First-principles data

At the PBEsol ΔSCF on r2SCAN+rVV10 geometries level, a surface O atom (bonded to Si, and to Zr of the adsorbate; accepting an H bond from O; 0.6 Å below the adsorbate-free surface's top heavy atom; one of 2 alike) beside the adsorbed product of the step O-H* + O-Zr(C5H5)(NMe2)2* → (O)2Zr(C5H5)(NMe2)* + HNMe2 (earlier: ZrCp(NMe2)3 binds at O-H and loses NMe2 as HNMe2) on SiO₂ (amorphous, 4.1 surface OH per nm²) (at a coverage of 0.69/nm²) (remark: its lab check passed, but had no case like this; one small patch, and a learned potential made the glass; the surface is metastable, as it has a lower form; the product may have lower forms) shows a core-level O 1s binding energy (from the vacuum level of the adsorbate-free surface, calibrated to one measured line) of 537.06 eV and a core-level O 1s binding-energy shift (relative to the substrate's own line) of -1.10 eV.